{"compound": "graphite (C)", "space_group": "P6₃/mmc", "system": "free-standing 2D crystal, 2-layer slab", "method": "r2SCAN+rVV10", "remark": "without LO-TO splitting", "maximum zone-center phonon frequency (no LO-TO splitting) [1/cm]": 1600}
{"compound": "wurtzite CdTe (112̄0) surface", "system": "11.7 Å thick layer", "method": "PBE0@PBE", "conduction band minimum below the vacuum level [eV]": 3.48, "experiment": "CdTe (F-43m): electron affinity 4.28 eV (p-type)"}
{"compound": "HgZnS2", "space_group": "P3m1", "system": "(11-20) surface, 3.9 Å film", "method": "PET-MAD-S 1.6 (machine-learned potential)", "specific surface energy [J/m²]": 0.25}
{"compound": "O3 Sn1 Zn1 (001) surface", "space_group": "C2/m", "system": "6.0 Å thick layer", "method": "SevenNet-0 (machine-learned potential)", "specific surface energy [J/m²]": 0.58}
{"compound": "Al1 Ga3 N2 P2 (010) surface", "space_group": "Cm", "system": "5.3 Å thick layer", "method": "HSE06@PBE", "ionization energy [eV]": 6.05}
{"compound": "Ga1 In1 Se2", "space_group": "P6₃mc", "method": "PBE+D3(BJ)", "lowest optical phonon frequency at Γ (imaginary shown as negative) [1/cm]": 18.18}
{"compound": "Bi1 S3 Sb1", "system": "neutral V(Sb) in a sheet, 20-atom simulation cell", "method": "GGA-PBE", "remark": "doubtful: the moment doesn't fit the electron count, so bands are partly filled on this k-mesh", "net spin magnetic moment per cell [μ_B]": 0.778, "highest spin moment of any atom [μ_B]": 0.096}
{"compound": "ZrTiSi4", "space_group": "Amm2", "system": "(010) surface, 3.6 Å film", "method": "LDA", "near-Fermi-level density of states (DOS, window half-width ≈ 0.2 eV) [states/eV per atom]": 0.964}